In experiments on CaSe (Fm-3m), the formation enthalpy is -368.2 kJ/mol (single crystal, 298 K). Within r2SCAN, CaSe in P63/mmc is found to have an enthalpy of formation of -2.25 eV/atom. In7Sb3Te6 in C2 was studied in HSE06, where its computed band-gap energy equals 1.00 eV. Within r2SCAN, C₇Ca in Cmmm is found to have an enthalpy of formation of -0.05 eV/atom. Within Boltzmann equation in r²SCAN, AlB₂CrO₆ in R-3 (temperature: 300, grain: 20) is found to have a mean ratio of phonon line width to phonon frequency at 300 K (DFT-BTE, r2SCAN) of 0.56 % and an off-diagonal share of the lattice thermal conductivity at 300 K from r2SCAN Boltzmann transport of 0.81 %. Within r²SCAN+rVV10, BaSe₇Tl₄ in P4/mbm is found to have a computed band-gap energy of 0.77 eV. BCuF₅ in C2/m was studied in r²SCAN+U+rVV10, where its density equals 3.21 g/cm3 and its formation energy with respect to competing phases equals 36 meV atom⁻¹. Within r2SCAN, the (110) surface of HfZrPt2Ge2 in P-4m2 is found to have an E_surf of 2.05 J/m2. Within HSE06, α-SnSe in Pnma is found to have an n-type Fermi surface complexity factor N_v*K* from HSE06 of 2.4, a HSE06 electron effective mass along the lightest direction of 0.17 m0, a largest principal electron effective mass (HSE06) of 0.46 m0, a smallest HSE06-calculated vertical energy difference between the electron band and the next band near the CB edge of 0.74 eV, an assured Fermi surface complexity factor for electrons from HSE06 of 2.4 and an assured DOS mass m_d* for electrons from HSE06 of 0.39 m0. Co₄GaLiO₈ in P6₃mc was studied in r²SCAN+U, where its shear modulus μ equals 112 GPa and its modulus of elasticity in tension equals 289 GPa. ReTcO6 in P4/mmm was studied in r2SCAN, where its density equals 6.02 g/cm3, its formation energy with respect to competing phases equals 3 meV atom⁻¹, its E_coh equals 5.44 eV/atom and its N(E_F) equals 0.25 per eV per atom. Al₆Ga₂GeSc₃ in C2/m was studied in r2SCAN, where its enthalpy of formation equals -0.46 eV/atom. Experiment gives Pd4Si (amorphous) a bulk modulus of 182 GPa (293 K). Within r2SCAN, Pd₄Si in Cmmm is found to have a bulk modulus B of 176 GPa. O₆Ta₃Ti in R-3 (NM calculation) was studied in HSE06, where its mean atomic volume equals 13.0 Å³/atom. CdF₅InOZn in Pca2₁ was studied in r²SCAN+rVV10, where its net magnetic moment μ equals 0.00 Bohr magnetons per atom. Within r²SCAN+rVV10, CdSSn in Pmn2₁ is found to have a density of 5.18 g/cm3, a formation energy with respect to competing phases of 98 meV atom⁻¹, an E_coh of 3.03 eV/atom and a N(E_F) of 0.02 per eV per atom. B₄Mg₃O in R-3m was studied in isotropic Eliashberg theory in r²SCAN, where its T_c (isotropic Migdal–Eliashberg) equals 14.7 K. Within r2SCAN, Mg3TaO2N2 in P4/mmm is found to have an enthalpy of formation of -1.97 eV/atom. Within HSE06, Ba₂N₂Zn in I4/mmm is found to have a computed band-gap energy of 1.28 eV. YMo(BO3)2 in R-3 was studied in r2SCAN, where its computed band-gap energy equals 2.63 eV. Within r2SCAN, BePtV₆ in Pm-3 is found to have a shear modulus μ of 100 GPa and a modulus of elasticity in tension of 255 GPa. H₂Hg₂NbS₄Ta in P-6m2 was studied in r²SCAN+rVV10, where its enthalpy of formation equals -0.78 eV/atom. Within r2SCAN, skutterudite LaP₁₂Ru₄ is found to have a charge-current spin polarization P_j (majority spin positive) of 0.00 %, a minimum plasma energy ħω_p over all directions of 1.55 eV, a max. eigenvalue of the ω_p tensor of 1.55 eV, a ρ × λ of 50.9 10⁻¹⁶ Ω m², a ρλ figure of merit along the optimum axis of 50.9 10⁻¹⁶ Ω m² and a ρλ along the worst axis of 50.9 10⁻¹⁶ Ω m². the (0001) BaO₆SnTe surface in P312 was studied in r2SCAN, where its E_vac − E_VBM equals 4.53 eV. Within r2SCAN, Nb₄OTi₂ in C2/m is found to have a density of 7.37 g/cm3, a formation energy with respect to competing phases of 64 meV atom⁻¹, an E_coh of 6.19 eV/atom and a N(E_F) of 1.05 per eV per atom.